Simulation summary

trigonal BaAl<sub>2</sub>Zr<sub>2</sub>O<sub>8</sub> (barium aluminum zirconium oxide) (space group P-3, no. 147) by HSE → average electron effective mass 0.53 mₑ
orthorhombic W<sub>2</sub>Si<sub>3</sub>C<sub>5</sub> (space group Imm2, no. 44), +3% uniaxial strain along [010], other dimensions held by mBEEF → theoretical electronic band gap 0.0 eV
trigonal NaCrSe<sub>2</sub> (sodium chromium selenide) (space group P-3m1, no. 164), at 4.5 GPa by DFT-LDA → largest atomic spin magnetic moment 3.205 Bohr magnetons [experiment: NaCrSe2 (R-3m) at ambient pressure: ordered moment = 2.36 μB (for Cr, powder neutron diffraction)]
orthorhombic Ti<sub>3</sub>VO<sub>8</sub> (titanium vanadium oxide) (space group Immm, no. 71), -1.5% biaxial strain in the (100) plane by HSE → theoretical electronic band gap 2.5 eV
Sr2TaO4 (space group I4/mmm) by MACE-MPA-0 (machine-learned potential) → bulk modulus K 127 GPa
UCo2Ge2 (space group I4/mmm), +0.8% biaxial strain in the (001) plane by WC (remark: doubtful: the cells may be in different spin or electronic states, so their differences needn't come from the stated change) → density of states within about 0.2 eV of the Fermi energy 2.696 states/eV per atom, largest atomic spin magnetic moment 0.000 Bohr magnetons
Pb8Se5STe2 (space group F222) by r2SCAN0 → theoretical electronic band gap 1.5 eV
cubic NiPt<sub>3</sub>Si<sub>8</sub> (nickel platinum silicide) (space group Pm-3m, no. 221), +2.4% biaxial strain in the (110) plane by BLYP → density of states within about 0.4 eV of the Fermi energy 0.338 states/eV per atom
tetragonal ZnAl<sub>2</sub>HfN<sub>4</sub> (zinc aluminum hafnium nitride) (space group I-42m, no. 121) by DD-r2SCANH → theoretical electronic band gap 4.2 eV
rhombohedral AlB<sub>4</sub>NP<sub>4</sub> (space group R3m, no. 160), at 5 GPa by HSE → average volume per atom 11 Å3/atom
ZrPt2Se5Te (space group Cm) by HSE → theoretical electronic band gap 0.9 eV
InSe (space group I4/mmm), +1% biaxial strain in the (001) plane by OFR2 → average volume per atom 25 Å3/atom